| Compound | System | Functional | Remark | Minimum energy thermochemically required for the reaction at 0 K [eV] |
|---|---|---|---|---|
| the gas-phase dissociative electron attachment e⁻ + TiCl4(thf) → TiCl3(thf) + Cl⁻ | thf: tetrahydrofuran | ωB97M-V//ωB97X-D3(BJ) | not checked against measurements | -0.73 |
| gas-phase ion-pair formation e⁻ + WCl5(NMe3) → WCl4(NMe3)⁺ + Cl⁻ + e⁻ | - | PBE0-D3(BJ)//ωB97X-D3(BJ) | not checked against measurements | 6.36 |
| gas-phase dissociative electron attachment e⁻ + Ru(CO)4(NCMe) → Ru(CO)3(NCMe)⁻ (rearranged) + CO | NCMe: acetonitrile | B2GP-PLYP-D3(BJ)//ωB97X-D3(BJ) | not checked against measurements | 0.11 |
| dissociative electron capture by gaseous ReOF4 to give ReOF3⁻ and atomic fluorine | - | CCSD(T)//ωB97X-D3(BJ) | not checked against measurements; some of this molecule's thresholds have a large triples correction | 1.57 |
| the gas-phase dissociative electron attachment e⁻ + SiH(NiPr2) → SiH + NiPr2⁻ | - | CCSD(T)//ωB97X-D3(BJ) | not checked against measurements | 3.24 |
| the gas-phase dissociative ionization e⁻ + MoO2Cl2(thf) → MoO2Cl2⁺ + THF + 2 e⁻ | thf: tetrahydrofuran | ωB97M-V//ωB97X-D3(BJ) | not checked against measurements | 12.25 |
| gas-phase dissociative ionization e⁻ + Cu(nacnac)(SMe2) → Cu(SMe2)⁺ + nacnac + 2 e⁻ | nacnac: N,N'-dimethyl-2,4-pentanediiminato | PBE0-D3(BJ)//ωB97X-D3(BJ) | not checked against measurements | 9.54 |
| gas-phase electron-impact dissociative ionization of MoCl5·THF to neutral MoCl5 + THF⁺, with 2 electrons outgoing | thf: tetrahydrofuran | r2SCAN-D4//ωB97X-D3(BJ) | not checked against measurements | 9.79 |
| TaCl4(Me-amd) + e⁻ → TaCl4 + Me-amd⁻ (gas-phase DEA) | Me-amd: N,N'-dimethylacetamidinato | PBE0-D3(BJ)//ωB97X-D3(BJ) | not checked against measurements | 2.42 |
| gas-phase dissociative electron attachment e⁻ + Cr(CO)5(CNMe) → Cr(CO)4(CNMe)⁻ + CO | CNMe: methyl isocyanide | B2GP-PLYP-D3(BJ)//ωB97X-D3(BJ) | not checked against measurements; the double hybrid and the other functionals disagree; spin-contaminated | 1.02 |
| gas-phase dissociative electron attachment e⁻ + Ni(OH)(iPr-amd) → Ni(iPr-amd) + OH⁻ | iPr-amd: N,N'-diisopropylacetamidinato | PBE0-D3(BJ)//ωB97X-D3(BJ) | not checked against measurements | 2.30 |
| gas-phase dissociative ionization e⁻ + Ti(NMe2)(OH)3 → Ti(OH)3 + NMe2⁺ (rearranged) + 2 e⁻ | - | CCSD(T)//ωB97X-D3(BJ) | not checked against measurements | 8.95 |
| gas-phase dissociative ionization e⁻ + TeCl(NMe2) → TeCl + NMe2⁺ (rearranged) + 2 e⁻ | - | PBE0-D3(BJ)//ωB97X-D3(BJ) | not checked against measurements | 7.79 |
| gas-phase dissociative ionization e⁻ + CrO2(OH)(OtBu) → CrO(OH)(OtBu) + O⁺ + 2 e⁻ | - | ωB97M-V//ωB97X-D3(BJ) | not checked against measurements; the double hybrid and the other functionals disagree | 17.71 |
| gas-phase dissociative ionization e⁻ + NbF4(OiPr) → NbF3(OiPr) + F⁺ + 2 e⁻ | - | B2GP-PLYP-D3(BJ)//ωB97X-D3(BJ) | not checked against measurements | 22.81 |
| gas-phase dissociative electron attachment e⁻ + MnCp(CO)(N2) → Mn(CO)(N2) + Cp⁻ | - | PBE0-D3(BJ)//ωB97X-D3(BJ) | not checked against measurements; a ground state's spin is unsure | 1.48 |
| ion-pair production in the gas phase (e + FeI2(CO)2 → FeI(CO)2⁺ + I⁻ + e) | - | CCSD(T)//ωB97X-D3(BJ) | not checked against measurements; a ground state's spin is unsure | 6.90 |
| the gas-phase dissociative electron attachment e⁻ + AsCl2(OiPr) → AsCl(OiPr)⁻ + Cl | - | ωB97M-V//ωB97X-D3(BJ) | not checked against measurements | 2.04 |
| gas-phase ion-pair formation e⁻ + SePhCl → SePh⁺ + Cl⁻ + e⁻ | - | CCSD(T)//ωB97X-D3(BJ) | not checked against measurements | 7.26 |
| gas-phase EI fragmentation pathway AsH2(NiPr2) + e⁻ → [AsH2]⁺ + NiPr2 + 2e⁻ | - | ωB97M-V//ωB97X-D3(BJ) | not checked against measurements | 11.47 |
| dissociative electron capture by gaseous PH2(NiPr2) to give PH(NiPr2)⁻ and atomic hydrogen | - | PBE0-D3(BJ)//ωB97X-D3(BJ) | not checked against measurements | 2.35 |
| the gas-phase ion-pair formation e⁻ + Pt(MeCp)HMe2 → Pt(MeCp)HMe⁺ + CH3⁻ + e⁻ | - | B2GP-PLYP-D3(BJ)//ωB97X-D3(BJ) | not checked against measurements | 9.19 |
| gas-phase dissociative electron attachment e⁻ + S(OtBu)2 → S(OtBu)⁻ + OtBu | - | PBE0-D3(BJ)//ωB97X-D3(BJ) | not checked against measurements | 1.14 |
| gas-phase reaction e + InCl2(NC4H8) → InCl2 + NC4H8⁺ + 2e with rearrangement of the cation | ligand: pyrrolidino | CCSD(T)//ωB97X-D3(BJ) | not checked against measurements | 7.68 |
| gas-phase dissociative ionization e⁻ + P(NH2)(OtBu)2 → P(NH2)(OtBu) + OtBu⁺ (rearranged) + 2 e⁻ | - | r2SCAN-D4//ωB97X-D3(BJ) | not checked against measurements | 9.52 |
| gas-phase dissociative electron attachment e⁻ + YCl2(NEt2) → YCl(NEt2) + Cl⁻ | - | PBE0-D3(BJ)//ωB97X-D3(BJ) | not checked against measurements | 1.78 |
| gas-phase ion-pair formation e⁻ + GaMe2(hmds) → GaMe2⁺ + hmds⁻ + e⁻ | hmds: bis(trimethylsilyl)amido | r2SCAN-D4//ωB97X-D3(BJ) | not checked against measurements | 7.45 |
| gas-phase dissociative electron attachment e⁻ + Ti(tBu)(OMe)3 → Ti(tBu)(OMe)2 + OCH3⁻ | - | PBE0-D3(BJ)//ωB97X-D3(BJ) | not checked against measurements | 2.91 |
| gas-phase dissociative electron attachment e⁻ + PH(NEtMe)2 → PH(NEtMe)⁻ + NEtMe | - | CCSD(T)//ωB97X-D3(BJ) | not checked against measurements | 2.10 |
| gas-phase ion-pair formation e⁻ + YCl3(PMe3) → YCl2(PMe3)⁺ + Cl⁻ + e⁻ | - | PBE0-D3(BJ)//ωB97X-D3(BJ) | not checked against measurements | 7.36 |
| gas-phase dissociative ionization e⁻ + MnCp(CO)(PH3) → Mn(CO)(PH3)⁺ + Cp + 2 e⁻ | - | B2GP-PLYP-D3(BJ)//ωB97X-D3(BJ) | not checked against measurements; a ground state's spin is unsure; spin-contaminated | 9.16 |
| gas-phase dissociative electron attachment e⁻ + CrO2(OH)(OiPr) → CrO(OH)(OiPr) + O⁻ | - | ωB97M-V//ωB97X-D3(BJ) | not checked against measurements; the double hybrid and the other functionals disagree | 2.47 |